Calculated properties

r²SCAN+rVV10 gives K₂TeSe₃ (Pnma) a density ρ of 3.61 g/cm³, a decomposition energy (negative if stable) of 62 meV/atom and an atomisation energy per atom of 2.85 eV/atom.

r2SCAN predicts that ErTa₄C₅ (R3̄m) has a density ρ of 13.43 g/cm³, a decomposition energy (negative if stable) of -6 meV/atom and a total DOS at the Fermi energy of 0.27 per eV per atom.

r2SCAN predicts that Cs2HfF6 (P-3m1) has a density ρ of 5.27 g/cm³, a decomposition energy (negative if stable) of -43 meV/atom and an atomisation energy per atom of 5.16 eV/atom.

PBEsol predicts that LuCuSi (P6₃/mmc) has a density ρ of 8.74 g/cm³ and a total DOS at the Fermi energy of 0.37 per eV per atom.